DFT results

r2SCAN+rVV10 gives Nd5Th3P8 in R-3m a calculated density of 6.81 g/cm^3, an energy relative to competing phases of 1 meV atom⁻¹ and a DOS at the Fermi level of 0.32 per eV per atom.
DFT-r2SCAN predicts that Er<sub>5</sub>Ni<sub>2</sub>In in I4/mcm, tetragonal has a calculated density of 9.38 g/cm^3, an energy relative to competing phases of 29 meV atom⁻¹ and a DOS at the Fermi level of 0.92 per eV per atom.
DFT-r2SCAN gives LiNbO3-type ZnSnO3 in R3c a calculated density of 6.84 g/cm^3, an energy relative to competing phases of 32 meV atom⁻¹ and a cohesive energy of 4.36 eV atom⁻¹.
DFT-r2SCAN predicts that LaYPd<sub>4</sub> in Cmcm, orthorhombic has a calculated density of 8.91 g/cm^3, an energy relative to competing phases of 33 meV atom⁻¹, a cohesive energy of 4.93 eV atom⁻¹ and a DOS at the Fermi level of 0.28 per eV per atom.
DFT-r2SCAN predicts that Zr<sub>3</sub>VFe<sub>8</sub> in R3m, rhombohedral has a calculated density of 7.42 g/cm^3, an energy relative to competing phases of 45 meV atom⁻¹, a cohesive energy of 5.06 eV atom⁻¹ and a DOS at the Fermi level of 0.82 per eV per atom.
DFT-r2SCAN gives Ca<sub>2</sub>AgCoN<sub>2</sub> in Pmmm, orthorhombic a calculated density of 4.72 g/cm^3, an energy relative to competing phases of 130 meV atom⁻¹ and a cohesive energy of 4.11 eV atom⁻¹.
r2SCAN+rVV10 gives Cu2HgSiTe2Se2 in Fmm2 a calculated density of 6.41 g/cm^3, an energy relative to competing phases of 37 meV atom⁻¹ and a cohesive energy of 3.23 eV atom⁻¹.
DFT-r2SCAN gives Zr<sub>4</sub>CoGa in P4/mcc, tetragonal (spin-restricted) a calculated density of 7.01 g/cm^3, a cohesive energy of 5.37 eV atom⁻¹ and a DOS at the Fermi level of 1.394 per eV per atom.
r2SCAN+U gives LiCrSi2O6 in C2/c a calculated density of 3.43 g/cm^3 and an energy relative to competing phases of -8 meV atom⁻¹.
r2SCANh gives TbAgTe2 in P-421m a calculated density of 7.22 g/cm^3 and an energy relative to competing phases of -2 meV atom⁻¹.
r2SCAN+U predicts that GdCrF<sub>6</sub> in R-3, rhombohedral has a calculated density of 4.41 g/cm^3 and an energy relative to competing phases of 60 meV atom⁻¹.
DFT-r2SCAN gives Sc<sub>2</sub>InTe in R-3m, rhombohedral a calculated density of 5.46 g/cm^3, an energy relative to competing phases of 129 meV atom⁻¹, a cohesive energy of 4.00 eV atom⁻¹ and a DOS at the Fermi level of 0.47 per eV per atom.
DFT-r2SCAN gives KSrP in Pnma, orthorhombic a calculated density of 2.73 g/cm^3, an energy relative to competing phases of -57 meV atom⁻¹ and a cohesive energy of 2.93 eV atom⁻¹.
r2SCAN+rVV10 gives HoNi2B in Pnma a calculated density of 9.82 g/cm^3, an energy relative to competing phases of 147 meV atom⁻¹ and a DOS at the Fermi level of 0.65 per eV per atom.
DFT-r2SCAN predicts that Hf<sub>2</sub>Al<sub>3</sub>C<sub>4</sub> in P6<sub>3</sub>/mmc, hexagonal has a calculated density of 7.65 g/cm^3, an energy relative to competing phases of 0 meV atom⁻¹, a cohesive energy of 6.61 eV atom⁻¹ and a DOS at the Fermi level of 0.09 per eV per atom.
DFT-r2SCAN gives Zr<sub>5</sub>Zn<sub>4</sub> in P6<sub>3</sub>/mcm, hexagonal a calculated density of 6.92 g/cm^3, an energy relative to competing phases of 55 meV atom⁻¹, a cohesive energy of 4.05 eV atom⁻¹ and a DOS at the Fermi level of 0.68 per eV per atom.
r2SCANh predicts that DyOF in R-3m has a calculated density of 8.44 g/cm^3 and an energy relative to competing phases of -36 meV atom⁻¹. In experiments on DyOF (phase not stated), the density is 8.18 g/cm³.
DFT-r2SCAN gives NaAcS<sub>2</sub> in I4<sub>1</sub>/amd, tetragonal a calculated density of 4.70 g/cm^3, an energy relative to competing phases of -31 meV atom⁻¹ and a cohesive energy of 4.74 eV atom⁻¹.
DFT-r2SCAN predicts that Hf<sub>2</sub>Ti<sub>3</sub>N<sub>4</sub> in P-3m1, trigonal has a calculated density of 8.96 g/cm^3, an energy relative to competing phases of 65 meV atom⁻¹, a cohesive energy of 6.84 eV atom⁻¹ and a DOS at the Fermi level of 0.37 per eV per atom.
r2SCAN+rVV10 predicts that GaAl<sub>2</sub>N<sub>3</sub> in Cm, monoclinic has a calculated density of 4.29 g/cm^3, an energy relative to competing phases of 6 meV atom⁻¹ and a cohesive energy of 5.50 eV atom⁻¹.
DFT-r2SCAN gives YZrPd6 in P4/mmm a calculated density of 10.27 g/cm^3, an energy relative to competing phases of -5 meV atom⁻¹, a cohesive energy of 5.18 eV atom⁻¹ and a DOS at the Fermi level of 0.19 per eV per atom.
DFT-r2SCAN predicts that HoMn<sub>2</sub>Al<sub>2</sub>C in P4/mmm, tetragonal has a calculated density of 6.65 g/cm^3, an energy relative to competing phases of 111 meV atom⁻¹ and a DOS at the Fermi level of 0.32 per eV per atom.
r2SCAN+rVV10 gives Mg2GeO4 in Fd-3m a calculated density of 4.41 g/cm^3, an energy relative to competing phases of -21 meV atom⁻¹ and a cohesive energy of 5.35 eV atom⁻¹. Experimentally, it has a density of 4.389 g/cm³ (spinel, single crystal, 298 K).
rev-vdW-DF2 gives TiOF in Pmmn, orthorhombic a calculated density of 3.97 g/cm^3, an energy relative to competing phases of 88 meV atom⁻¹ and a DOS at the Fermi level of 0.49 per eV per atom. Measurements on TiOF (rutile, P42/mnm) find a density of 4.22 g/cm³ (X-ray density, X-ray cell).